{"formula": "Sc3URe8", "sg": "P3m1, #156", "xc": "PBEsol", "computed band gap [eV]": 0.0}